{"formula": "amorphous fluorinated silicon oxide (SiOF) with 7 at.% fluorine (simulation cell Si₃₆F₈O₆₈)", "case": "reaction Si-O + H2S → Si-SH + H-O of one molecule with one Si-O bond, at one 1.62 Å bond picked for a low transition state, with the attacked Si bonded to 1 F and 3 O, and the leaving O to 2 Si at an angle of 122° to the bond, before the molecule comes", "xc": "r²SCAN+rVV10", "remark": "the glass is a bond-switching model", "net Bader charge of the silicon atom under attack [e]": 3.27, "q_Bader(leaving O) [e]": -1.62}
{"formula": "porous organosilicate glass (SiCOH) with two methyl groups to three Si (modelled as Si27C18O45H54)", "case": "reaction Si-O + CH3OH → Si-OCH3 + H-O of one molecule with one Si-O bond, at one 1.63 Å bond picked for a low product, with the attacked Si bonded to 3 O and 1 C, and the leaving O to 2 Si at an angle of 138° to the bond, at the transition state", "xc": "r²SCAN+rVV10", "remark": "the glass is a bond-switching model; the highest of 2 saddles; a higher saddle may lie on the way", "net Bader charge of the silicon atom under attack [e]": 3.15, "q_Bader(leaving O) [e]": -1.55, "partial charge (Bader) on the molecule's O [e]": -1.35, "Bader charge q(H) of the transferred atom [e]": 0.67}
{"formula": "borosilicate glass (BSG) with 4 B atoms per 15 Si atoms (Si₃₀B₈O₇₂ cell)", "case": "reaction Si-O + HCl → Si-Cl + H-O of one molecule with one Si-O bond, at the top of the barrier, for one 1.62 Å bond picked for a low TS, first shell of attacked Si: 4 O, of leaving O: 2 Si, angle at that O: 127°", "xc": "r²SCAN+rVV10", "remark": "the glass is a bond-switching model", "net Bader charge of the silicon atom under attack [e]": 3.22, "q_Bader(leaving O) [e]": -1.55, "partial charge (Bader) on the molecule's Cl [e]": -0.71, "Bader charge q(H) of the transferred atom [e]": 0.66}
{"formula": "hydrogenated amorphous silicon carbide (a-SiC:H, 42 at.% H, Si₄₀C₄₄H₆₀ cell)", "case": "reaction Si-CH3 + H2S → Si-SH + CH4 of one molecule with one Si-CH3 bond, at one 1.85 Å bond picked for a low transition state, with the attacked Si bonded to 4 C, and the leaving C to 3 H and 1 Si at angles of 105°, 111° and 116° to the bond, in the product", "xc": "r²SCAN+rVV10", "remark": "the glass is a bond-switching model", "net Bader charge of the silicon atom under attack [e]": 2.73, "partial charge (Bader) on the molecule's S [e]": -0.65}
{"formula": "Si₅₂N₅₆H₁₆ model of Si-rich a-SiN:H with 13% hydrogen content", "case": "reaction Si-H + NH3 → Si-NH2 + H2 of one molecule with one Si-H bond, at one 1.48 Å bond picked as typical, with the attacked Si bonded to H at 1.48, N at 1.75, N at 1.77 and Si at 2.41 Å, and the leaving H to 1 Si, at the transition state", "xc": "r²SCAN+rVV10", "remark": "the glass is a bond-switching model", "net Bader charge of the silicon atom under attack [e]": 2.22, "q_Bader(leaving H) [e]": -0.50, "partial charge (Bader) on the molecule's N [e]": -1.51, "Bader charge q(H) of the transferred atom [e]": 0.37}
{"formula": "organosilica glass (SiCOH) with Si:CH3 = 3:1 (model composition Si₃₀C₁₀O₅₅H₃₀)", "case": "reaction Si-O + HBr → Si-Br + H-O of one molecule with one Si-O bond, pre-reactive complex, one typical scissile bond (1.63 Å), attack at Si bearing 3 O and 1 C, leaving-group O attached to 2 Si, angle at O of 144°", "xc": "r²SCAN+rVV10", "remark": "the glass is a bond-switching model", "net Bader charge of the silicon atom under attack [e]": 3.15, "q_Bader(leaving O) [e]": -1.64, "partial charge (Bader) on the molecule's Br [e]": -0.14, "Bader charge q(H) of the transferred atom [e]": 0.17}
{"formula": "amorphous Si₂N₂O network", "case": "reaction Si-O + CH3OH → Si-OCH3 + H-O of one molecule with one Si-O bond, at the saddle point for cleaving one typical 1.61 Å bond of a 114° Si–O–Si bridge, attacked Si center with 3 O and 1 N ligands, leaving O linked to 2 Si", "xc": "r²SCAN+rVV10", "remark": "a learned potential made the glass; the attacked bond doesn't fully break", "net Bader charge of the silicon atom under attack [e]": 3.20, "q_Bader(leaving O) [e]": -1.55, "partial charge (Bader) on the molecule's O [e]": -1.32, "Bader charge q(H) of the transferred atom [e]": 0.63}
{"formula": "amorphous La₂Si₂O₇ network", "case": "reaction Si-O + HF → Si-F + H-O of one molecule with one Si-O bond, at one 1.63 Å bond picked for a low transition state, with the attacked Si bonded to 4 O, and the leaving O to 1 Si and 2 La at angles of 94° and 133° to the bond, before the molecule comes", "xc": "r²SCAN+rVV10", "remark": "a learned potential made the glass", "net Bader charge of the silicon atom under attack [e]": 3.22, "q_Bader(leaving O) [e]": -1.54}
{"formula": "amorphous SiBCN with 8% H (modelled as Si28B24N54C8H10)", "case": "reaction Si-C + CH3OH → Si-OCH3 + H-C of one molecule with one Si-C bond, at one 1.81 Å bond picked as typical, with the attacked Si bonded to 2 N and 2 C, and the leaving C to 2 B and 2 Si at angles of 81°, 104° and 132° to the bond, with the molecule beside it, before it reacts", "xc": "r²SCAN+rVV10", "remark": "the glass is a bond-switching model", "net Bader charge of the silicon atom under attack [e]": 2.94, "q_Bader(leaving C) [e]": -2.72, "partial charge (Bader) on the molecule's O [e]": -1.20, "Bader charge q(H) of the transferred atom [e]": 0.63}
{"formula": "amorphous Si₂₈B₆P₄O₇₅ (BPSG, 3 B : 2 P : 14 Si)", "case": "reaction Si-O + HCl → Si-Cl + H-O of one molecule with one Si-O bond, one typical site, d(Si–O) = 1.61 Å, ∠Si–O–Si = 150°, attacked Si coordination 4 O, leaving O coordination 2 Si, molecule not yet present", "xc": "r²SCAN+rVV10", "remark": "the glass is a bond-switching model", "net Bader charge of the silicon atom under attack [e]": 3.27, "q_Bader(leaving O) [e]": -1.63}
{"formula": "amorphous organosilicate dielectric (SiCOH) containing one -CH3 group per silicon atom (simulated as Si₂₂C₂₂O₃₃H₆₆)", "case": "reaction Si-O + H2S → Si-SH + H-O of one molecule with one Si-O bond, at the saddle point for cleaving one typical 1.61 Å bond of a 149° Si–O–Si bridge, attacked Si center with 3 O and 1 C ligands, leaving O linked to 2 Si", "xc": "r²SCAN+rVV10", "remark": "the glass is a bond-switching model; a higher saddle may lie on the way", "net Bader charge of the silicon atom under attack [e]": 2.99, "q_Bader(leaving O) [e]": -1.50, "partial charge (Bader) on the molecule's S [e]": -0.58, "Bader charge q(H) of the transferred atom [e]": 0.65}
{"formula": "amorphous CaMgSi2O6", "case": "reaction Si-O + NH3 → Si-NH2 + H-O of one molecule with one Si-O bond, at one 1.6 Å bond picked as typical, with the attacked Si bonded to 4 O, and the leaving O to 1 Si, 1 Mg and 1 Ca at angles of 118° and 144° to the bond, with the molecule beside it, before it reacts", "xc": "r²SCAN+rVV10", "remark": "a learned potential made the glass; other bonds change too", "net Bader charge of the silicon atom under attack [e]": 3.21, "q_Bader(leaving O) [e]": -1.62, "partial charge (Bader) on the molecule's N [e]": -1.30, "Bader charge q(H) of the transferred atom [e]": 0.44}
{"formula": "OSG (SiCOH) with a Si-CH₂-Si to Si-O-Si ratio of 1:3 (Si₃₂C₁₆O₄₈H₃₂ cell)", "case": "reaction Si-O + H2S → Si-SH + H-O of one molecule with one Si-O bond, initial state with the molecule next to one representative site: d(Si–O) = 1.62 Å, ∠Si–O–Si = 136°, attacked Si neighbors 4 O, leaving O neighbors 2 Si", "xc": "r²SCAN+rVV10", "remark": "the glass is a bond-switching model", "net Bader charge of the silicon atom under attack [e]": 3.26, "q_Bader(leaving O) [e]": -1.64, "partial charge (Bader) on the molecule's S [e]": 0.03, "Bader charge q(H) of the transferred atom [e]": 0.02}
{"formula": "amorphous Hf₂Si₂O₅N₂ network", "case": "reaction Si-N + H2 → Si-H + H-N of one molecule with one Si-N bond, at one 1.68 Å bond picked for a low transition state, with the attacked Si bonded to 2 O and 2 N, and the leaving N to 2 Si and 1 Hf at angles of 121° and 128° to the bond, in the product", "xc": "r²SCAN+rVV10", "remark": "a learned potential made the glass; other bonds change too; the attacked bond doesn't fully break", "net Bader charge of the silicon atom under attack [e]": 3.15, "q_Bader(leaving N) [e]": -1.91, "partial charge (Bader) on the attacking H of the molecule [e]": -0.66, "Bader charge q(H) of the transferred atom [e]": 0.47}
{"formula": "amorphous SiOₓ with x = 1.5 (modelled as Si44O66)", "case": "reaction Si-O + H2 → Si-H + H-O of one molecule with one Si-O bond, at one 1.66 Å bond picked for a low transition state, with the attacked Si bonded to 3 O and 1 Si, and the leaving O to 2 Si at an angle of 121° to the bond, before the molecule comes", "xc": "r²SCAN+rVV10", "remark": "the glass is a bond-switching model", "net Bader charge of the silicon atom under attack [e]": 2.34, "q_Bader(leaving O) [e]": -1.63}